Relaxed structures from a DFT study of interstitial Rh in GaAs (F-43m)

They can include metastable forms and reference structures, such as a clean host or a free molecule. Learned potentials proposed many of the starting structures, and made any amorphous part.

A periodic cell (As108Ga108Rh, net moment 1 μB), relaxed in HSE06:
217
Lattice="0 0 -17.0037 17.0042 0 0 0 -17.0043 0" pbc="T T T"
Ga 11.356 -16.999 -16.989
Ga 8.503 -14.171 -17.001
Ga 14.164 -14.19 -16.989
Ga 5.667 -11.338 -17.001
Ga 11.337 -11.337 -17.001
Ga 2.834 -8.502 -17.002
Ga 8.504 -8.502 -17.001
Ga 5.668 -5.669 -17.002
Ga 0.006 -5.649 -16.99
Ga 2.815 -2.841 -16.99
Ga 14.2 -2.805 -16.93
Ga 16.975 -0.03 -16.93
As 1.415 -15.589 -15.58
As 7.083 -15.588 -15.588
As 12.758 -15.593 -15.555
As 4.248 -12.756 -15.588
As 9.919 -12.753 -15.584
As 15.585 -12.757 -15.588
As 1.417 -9.921 -15.588
As 7.085 -9.919 -15.586
As 12.753 -9.917 -15.588
As 4.251 -7.086 -15.584
As 9.922 -7.083 -15.588
As 15.589 -7.081 -15.588
As 7.087 -4.251 -15.589
As 1.412 -4.247 -15.557
As 12.755 -4.25 -15.58
As 4.247 -1.42 -15.588
As 9.923 -1.415 -15.588
As 15.587 -1.417 -15.443
Ga 5.668 -14.17 -14.171
Ga 11.333 -14.167 -14.16
Ga 17.001 -14.169 -14.165
Ga 2.835 -11.337 -14.171
Ga 8.501 -11.336 -14.168
Ga 14.17 -11.337 -14.173
Ga 0.001 -8.502 -14.173
Ga 5.669 -8.504 -14.168
Ga 11.336 -8.503 -14.171
Ga 2.838 -5.672 -14.161
Ga 8.503 -5.669 -14.171
Ga 14.174 -5.67 -14.165
Ga 5.668 -2.835 -14.173
Ga 11.335 -2.831 -14.165
Ga 2.836 -0.004 -14.165
Ga 8.503 0 -14.173
Ga 14.155 -16.989 -14.092
Ga 0.017 -2.851 -14.093
As 4.252 -15.586 -12.754
As 1.418 -12.753 -12.754
As 7.083 -12.752 -12.753
As 4.252 -9.921 -12.753
As 9.918 -9.918 -12.753
As 15.587 -9.92 -12.759
As 7.087 -7.086 -12.753
As 12.752 -7.087 -12.754
As 9.918 -4.253 -12.754
As 7.085 -1.418 -12.759
As 9.913 -15.587 -12.75
As 15.591 -15.566 -12.72
As 12.752 -12.747 -12.75
As 1.418 -7.091 -12.75
As 4.257 -4.252 -12.75
As 15.583 -4.272 -12.72
As 1.438 -1.413 -12.72
As 12.731 -1.422 -12.72
Ga 0.005 -17 -11.321
Ga 11.317 -17.002 -11.319
Ga 2.836 -14.169 -11.338
Ga 8.498 -14.169 -11.335
Ga 14.168 -14.152 -11.319
Ga 0.001 -11.334 -11.342
Ga 5.668 -11.337 -11.335
Ga 11.334 -11.333 -11.335
Ga 2.836 -8.506 -11.335
Ga 8.502 -8.503 -11.335
Ga 14.17 -8.506 -11.342
Ga 0.003 -5.687 -11.32
Ga 5.672 -5.671 -11.335
Ga 11.334 -5.671 -11.338
Ga 2.853 -2.838 -11.319
Ga 8.499 -2.835 -11.342
Ga 14.165 -2.84 -11.321
Ga 5.672 0 -11.342
As 1.424 -15.58 -9.914
As 7.079 -15.585 -9.921
As 12.747 -15.581 -9.918
As 4.251 -12.753 -9.918
As 9.916 -12.75 -9.92
As 15.588 -12.734 -9.914
As 1.419 -9.925 -9.922
As 7.085 -9.919 -9.919
As 12.751 -9.914 -9.921
As 4.254 -7.089 -9.92
As 9.919 -7.086 -9.918
As 15.587 -7.104 -9.915
As 1.423 -4.258 -9.918
As 7.091 -4.254 -9.922
As 12.745 -4.259 -9.914
As 4.27 -1.417 -9.915
As 9.9 -1.418 -9.914
As 15.587 -1.417 -9.915
Ga 2.849 -17.002 -8.509
Ga 14.166 -17 -8.507
Ga 0.003 -14.156 -8.509
Ga 5.667 -14.17 -8.5
Ga 11.332 -14.166 -8.502
Ga 2.835 -11.338 -8.5
Ga 8.501 -11.336 -8.5
Ga 14.17 -11.321 -8.501
Ga 0.001 -8.518 -8.502
Ga 5.669 -8.504 -8.5
Ga 11.335 -8.501 -8.5
Ga 2.839 -5.673 -8.502
Ga 8.503 -5.67 -8.5
Ga 14.167 -5.683 -8.509
Ga 0.005 -2.839 -8.507
Ga 5.684 -2.836 -8.502
Ga 11.322 -2.838 -8.509
Ga 8.486 0 -8.501
As 4.254 -15.586 -7.08
As 9.904 -15.582 -7.095
As 15.588 -15.574 -7.106
As 7.083 -12.752 -7.085
As 1.418 -12.75 -7.081
As 12.747 -12.738 -7.095
As 4.252 -9.921 -7.084
As 9.918 -9.918 -7.085
As 15.587 -9.919 -7.073
As 1.423 -7.101 -7.095
As 7.087 -7.087 -7.084
As 12.752 -7.089 -7.08
As 4.267 -4.257 -7.095
As 9.915 -4.252 -7.081
As 15.586 -4.265 -7.105
As 1.431 -1.416 -7.105
As 7.084 -1.417 -7.073
As 12.739 -1.419 -7.106
Ga 0.012 -16.994 -5.706
Ga 2.836 -14.168 -5.666
Ga 8.497 -14.169 -5.665
Ga 14.182 -14.145 -5.695
Ga 0.001 -11.338 -5.659
Ga 5.668 -11.337 -5.666
Ga 11.334 -11.331 -5.665
Ga 2.836 -8.508 -5.665
Ga 8.503 -8.502 -5.666
Ga 14.17 -8.501 -5.658
Ga 5.674 -5.671 -5.665
Ga 11.334 -5.671 -5.666
Ga 16.993 -5.695 -5.695
Ga 2.86 -2.823 -5.695
Ga 8.504 -2.835 -5.659
Ga 14.159 -2.846 -5.706
Ga 5.666 0 -5.659
Ga 11.311 -0.012 -5.695
As 1.413 -15.591 -4.262
As 12.698 -15.533 -4.316
As 9.91 -12.745 -4.251
As 7.085 -9.919 -4.251
As 4.259 -7.094 -4.251
As 1.472 -4.306 -4.317
As 12.756 -4.248 -4.262
As 15.584 -1.414 -4.35
As 7.086 -15.587 -4.244
As 4.252 -12.753 -4.248
As 15.589 -12.758 -4.243
As 1.417 -9.918 -4.245
As 12.753 -9.921 -4.244
As 9.919 -7.086 -4.248
As 15.585 -7.08 -4.243
As 7.084 -4.252 -4.245
As 4.246 -1.415 -4.243
As 9.924 -1.419 -4.243
Ga 14.102 -16.936 -2.964
Ga 0.068 -2.902 -2.967
Ga 0 -14.192 -2.832
Ga 5.666 -14.172 -2.829
Ga 11.319 -14.153 -2.822
Ga 2.833 -11.339 -2.829
Ga 8.498 -11.332 -2.831
Ga 14.17 -11.341 -2.828
Ga 0.001 -8.499 -2.828
Ga 5.673 -8.507 -2.831
Ga 11.338 -8.5 -2.829
Ga 2.852 -5.686 -2.822
Ga 8.505 -5.667 -2.829
Ga 14.17 -5.647 -2.831
Ga 5.664 -2.835 -2.828
Ga 11.357 -2.835 -2.832
Ga 2.812 -0.001 -2.831
Ga 8.506 0 -2.828
Rh 15.588 -1.419 -1.635
As 4.244 -15.593 -1.419
As 9.925 -15.591 -1.408
As 15.569 -15.603 -1.424
As 1.412 -12.76 -1.419
As 7.084 -12.754 -1.415
As 12.756 -12.759 -1.408
As 4.251 -9.92 -1.415
As 9.919 -9.919 -1.415
As 15.587 -9.919 -1.415
As 1.414 -7.08 -1.408
As 7.086 -7.085 -1.415
As 12.758 -7.079 -1.419
As 4.245 -4.249 -1.408
As 9.925 -4.246 -1.419
As 15.605 -4.235 -1.423
As 1.4 -1.435 -1.423
As 7.085 -1.417 -1.415
As 12.769 -1.399 -1.424
Ga 2.831 -14.175 -0.002
Ga -0.001 -11.341 0
Ga 14.172 -8.499 0
Ga 11.34 -5.665 -0.002
Ga 8.506 -2.833 0
Ga 5.664 -0.002 0

A periodic cell (As108Ga108Rh, charge -1), relaxed in HSE06:
217
Lattice="0 0 -17.0037 17.0042 0 0 0 -17.0043 0" pbc="T T T"
Ga 5.678 -16.999 -16.997
Ga 11.352 -16.985 -16.979
Ga 2.816 -14.19 -16.988
Ga 8.502 -14.165 -17.002
Ga 14.183 -14.141 -16.987
Ga 0.006 -11.328 -16.997
Ga 5.663 -11.343 -16.999
Ga 11.338 -11.333 -17.001
Ga 8.497 -8.508 -17
Ga 14.174 -8.496 -16.999
Ga 0.022 -5.655 -16.982
Ga 5.672 -5.668 -17.002
Ga 2.865 -2.822 -16.987
Ga 8.509 -2.832 -16.999
Ga 14.136 -2.871 -16.911
As 1.366 -15.638 -15.638
As 7.091 -15.58 -15.579
As 12.774 -15.572 -15.569
As 4.244 -12.761 -15.585
As 9.923 -12.751 -15.582
As 15.598 -12.735 -15.568
As 1.424 -9.914 -15.579
As 7.081 -9.924 -15.582
As 12.757 -9.918 -15.583
As 4.254 -7.082 -15.583
As 9.913 -7.092 -15.585
As 15.6 -7.089 -15.579
As 12.718 -4.284 -15.564
As 1.433 -4.232 -15.571
As 7.087 -4.248 -15.583
As 4.27 -1.407 -15.568
As 9.915 -1.406 -15.578
As 15.575 -1.429 -15.524
Ga 2.816 -16.989 -14.188
Ga 0.015 -14.19 -14.188
Ga 5.667 -14.168 -14.167
Ga 11.345 -14.165 -14.163
Ga 2.837 -11.339 -14.167
Ga 8.505 -11.336 -14.167
Ga 14.175 -11.328 -14.158
Ga 0.001 -8.504 -14.162
Ga 5.669 -8.501 -14.167
Ga 11.338 -8.503 -14.168
Ga 2.839 -5.661 -14.165
Ga 8.502 -5.667 -14.169
Ga 14.176 -5.679 -14.165
Ga 5.677 -2.83 -14.159
Ga 11.326 -2.828 -14.163
Ga 8.502 0 -14.161
Ga 14.184 -16.99 -14.138
Ga 0.016 -2.822 -14.139
As 4.245 -15.586 -12.759
As 1.419 -12.761 -12.76
As 7.086 -12.752 -12.75
As 4.253 -9.919 -12.751
As 7.087 -7.085 -12.75
As 9.923 -15.584 -12.749
As 15.598 -15.569 -12.734
As 12.756 -12.746 -12.743
As 9.92 -9.918 -12.75
As 15.592 -9.917 -12.743
As 1.421 -7.082 -12.75
As 12.754 -7.089 -12.747
As 9.914 -4.251 -12.746
As 15.59 -4.253 -12.747
As 4.259 -4.249 -12.745
As 1.436 -1.407 -12.734
As 7.088 -1.414 -12.743
As 12.751 -1.415 -12.746
Ga 0.007 -16.999 -11.326
Ga 5.664 -17 -11.34
Ga 2.837 -14.168 -11.337
Ga 8.505 -14.169 -11.335
Ga 14.175 -14.161 -11.325
Ga 0.005 -11.343 -11.341
Ga 5.671 -11.335 -11.333
Ga 11.338 -11.332 -11.33
Ga 2.837 -8.501 -11.335
Ga 8.505 -8.501 -11.333
Ga 14.172 -8.505 -11.332
Ga 0.002 -5.668 -11.331
Ga 5.673 -5.668 -11.331
Ga 11.337 -5.669 -11.335
Ga 2.845 -2.83 -11.327
Ga 8.501 -2.834 -11.331
Ga 14.172 -2.834 -11.332
Ga 11.338 0.001 -11.33
As 1.425 -15.58 -9.913
As 7.082 -15.583 -9.922
As 12.758 -15.585 -9.916
As 4.253 -12.752 -9.918
As 9.92 -12.752 -9.917
As 15.592 -12.745 -9.916
As 1.422 -9.924 -9.923
As 7.087 -9.918 -9.917
As 12.752 -9.914 -9.913
As 4.254 -7.085 -9.917
As 9.92 -7.085 -9.916
As 15.59 -7.091 -9.921
As 7.09 -4.253 -9.914
As 12.752 -4.253 -9.919
As 1.42 -4.248 -9.917
As 4.261 -1.414 -9.916
As 9.914 -1.415 -9.92
As 15.59 -1.415 -9.914
Ga 8.498 -17.002 -8.506
Ga 14.174 -17.002 -8.493
Ga 0.002 -14.165 -8.502
Ga 5.669 -14.169 -8.499
Ga 11.339 -14.171 -8.501
Ga 2.837 -11.336 -8.499
Ga 8.505 -11.335 -8.499
Ga 14.172 -11.333 -8.503
Ga 0.004 -8.508 -8.507
Ga 5.671 -8.501 -8.499
Ga 11.338 -8.497 -8.495
Ga 2.835 -5.667 -8.501
Ga 8.508 -5.668 -8.496
Ga 14.172 -5.676 -8.508
Ga 0.004 -2.832 -8.495
Ga 5.673 -2.834 -8.503
Ga 11.329 -2.834 -8.507
Ga 2.843 0 -8.502
As 4.255 -15.584 -7.081
As 9.914 -15.586 -7.09
As 15.602 -15.582 -7.087
As 1.422 -12.751 -7.081
As 7.087 -12.752 -7.084
As 12.755 -12.748 -7.089
As 4.254 -9.918 -7.084
As 9.921 -9.918 -7.083
As 15.59 -9.922 -7.09
As 1.419 -7.092 -7.091
As 7.088 -7.085 -7.084
As 12.753 -7.081 -7.08
As 4.258 -4.251 -7.09
As 9.924 -4.253 -7.08
As 15.582 -4.26 -7.1
As 1.426 -1.406 -7.089
As 7.084 -1.415 -7.09
As 12.745 -1.424 -7.099
Ga 0.025 -16.985 -5.652
Ga 2.841 -14.165 -5.659
Ga 8.503 -14.171 -5.665
Ga 14.178 -14.166 -5.679
Ga 0.003 -11.333 -5.666
Ga 5.674 -11.332 -5.666
Ga 11.338 -11.338 -5.666
Ga 2.835 -8.503 -5.666
Ga 8.509 -8.497 -5.666
Ga 14.172 -8.51 -5.675
Ga 5.669 -5.669 -5.667
Ga 16.988 -5.683 -5.682
Ga 2.841 -2.828 -5.678
Ga 8.497 -2.834 -5.675
Ga 14.178 -2.828 -5.68
Ga 5.674 0.001 -5.666
Ga 11.324 -0.017 -5.68
Ga 11.357 -5.649 -5.647
As 12.718 -15.562 -4.286
As 15.59 -12.748 -4.253
As 7.091 -9.914 -4.252
As 12.752 -9.921 -4.252
As 4.257 -7.089 -4.25
As 9.924 -7.081 -4.251
As 15.582 -7.101 -4.26
As 1.44 -4.284 -4.286
As 7.085 -4.253 -4.252
As 4.258 -1.415 -4.253
As 9.905 -1.424 -4.259
As 15.589 -1.402 -4.338
As 1.435 -15.572 -4.23
As 7.088 -15.585 -4.246
As 4.26 -12.746 -4.248
As 9.915 -12.748 -4.249
As 1.421 -9.918 -4.247
As 12.771 -4.234 -4.233
Ga 14.133 -16.912 -2.871
Ga 0.093 -2.871 -2.868
Ga 2.866 -16.99 -2.821
Ga 8.511 -17.002 -2.83
Ga 5.679 -14.161 -2.829
Ga 11.325 -14.166 -2.826
Ga 0.016 -14.141 -2.821
Ga 2.845 -11.328 -2.829
Ga 8.5 -11.333 -2.832
Ga 14.172 -11.335 -2.832
Ga 0.004 -8.496 -2.831
Ga 5.672 -8.505 -2.833
Ga 11.329 -8.51 -2.832
Ga 2.839 -5.679 -2.828
Ga 8.496 -5.676 -2.832
Ga 14.177 -5.684 -2.827
Ga 5.672 -2.834 -2.832
Ga 11.324 -2.828 -2.826
Rh 15.091 -1.918 -1.913
As 4.27 -15.569 -1.406
As 9.917 -15.582 -1.402
As 15.575 -15.527 -1.429
As 1.435 -12.735 -1.407
As 7.088 -12.745 -1.412
As 12.751 -12.748 -1.414
As 4.261 -9.917 -1.412
As 9.914 -9.922 -1.414
As 15.59 -9.916 -1.415
As 1.425 -7.089 -1.405
As 7.083 -7.091 -1.414
As 12.744 -7.101 -1.423
As 4.257 -4.253 -1.414
As 9.904 -4.26 -1.422
As 15.595 -4.341 -1.409
As 1.48 -1.429 -1.429
As 7.089 -1.415 -1.414
As 12.666 -1.402 -1.415
Ga 16.912 -0.094 -0.092
Ga 2.842 -8.504 0.001
Ga 11.322 -5.683 -0.016
